FeLa₃O₆S₃W [P6₃/m]
functional: r²SCAN
maximum sphere-projected spin moment: 3.61 Bohr magnetons
mean spin-splitting energy over the uppermost 1 eV of the occupied bands: 0.008 eV
splitting between spin-up and spin-down bands averaged over the bottom 1 eV of empty states: 0.006 eV